Calculated properties

## tetragonal Hf2Si in I4/mcm, [100] axis strained by +3%, remaining dimensions unchanged
GGA-PBEsol results
density of states within about 0.2 eV of the Fermi energy: 0.418 states/eV per atom
E_strain: 12.94 meV per atom
axial stress under uniaxial loading (tensile positive): 7.472 GPa

## Nb2WVS8 in Cmmm
HSE06 results
density of states within about 0.4 eV of the Fermi energy: 0.368 states/eV per atom
spin polarisation in the vicinity of the Fermi level: -12.10 %
highest spin moment of any atom: 1.818 μB

## orthorhombic SrPb2Te2Se in Immm
r²SCAN results
mean atomic volume: 33.9 Å³/atom

## Ga2BN3 in Imm2, at 7.5 GPa
G0W0+BSE results
refractive index at λ = 589 nm from the Bethe–Salpeter equation: 2.389

## MnFe6Ni in Pmm2
MEAM (force field) results
remark: without LO-TO splitting
highest phonon wavenumber at q = 0 (without LO–TO splitting): 288 cm⁻¹

## TaMoCN in P3m1
HSE06 results
calculated energy band gap: 0.00 eV

## monoclinic Cs2PbCl4 in C2/m
WC results
E_f: -1.87 eV atom⁻¹

## tetragonal BiO2 in I4_1/amd
r²SCAN results
density: 7.577 g/cm3
average nearest-neighbor distance: 2.222 Å
cell length a: 4.250 Å
cell length c: 11.70 Å
min. NN distance for Bi: 2.222 Å

## orthorhombic IrPt2Cu3 in Pmmm, using the CoPt2Cu3 cell parameters
OFR2 results
density of states within about 0.2 eV of the Fermi energy: 0.700 states/eV per atom

## monoclinic Sc5SiSe4S in C2/m, (001)-plane biaxial strain: -2%
PET-OMAD-S (machine-learned potential) results
mean atomic volume: 20.2 Å³/atom

## tetragonal Pb2CuInO3S in P4/nmm
HSE06 results
density: 8.549 g/cm3
average nearest-neighbor distance: 2.267 Å
cell length a: 4.133 Å
cell length c: 15.30 Å
average first-shell bond length around the Pb site: 2.510 Å

## tetragonal BaYCuNiO5 in P4mm
N12-SX results
calculated energy band gap: 0.00 eV

## triclinic Ag4SiGeS6 in P1, uniaxially strained by -2% along [100]
mBJ results
calculated minimum direct band gap: 1.885 eV

## trigonal Ba3Ca2Nb4O15 in P3m1
GGA-PBEsol results
hole effective mass (harmonic mean over directions): 1.642 m_e

## B2 VRu in Pm-3m, at 12 GPa
HSE06 results
calculated energy band gap: 0.00 eV
experiment: VRu (CsCl type, Pm-3m) at ambient pressure: band gap = 0 eV (a metal, no gap)

## Ge7Si in P-4m2, +2% uniaxial strain along [100], other dimensions held
GFN1-xTB (tight binding) results
softest optical mode frequency at q = 0 (negative if unstable): 56.34 cm⁻¹